r²SCAN gives Ga7AlAs2Sb6 in Pm (+0.8% biaxial strain in the (001) plane) a d_max from Sb to its first coordination shell of 2.688 Å and a relative change in the (001) interplanar spacing of -0.692 %. r²SCAN gives Cu3 In2 Pd3 Sb1 Sn1 in Pm (+1% biaxial strain parallel to (001)) a d_max from Sb to its first coordination shell of 2.980 Å and a relative change in the (001) interplanar spacing of -0.876 %. HSE gives the calcium silver antimonide CaAgSb in Pnma a d_max from Sb to its first coordination shell of 3.294 Å. r²SCAN predicts that Al3In3P2N3Sb in Pmm2 has a d_max from Sb to its first coordination shell of 2.712 Å.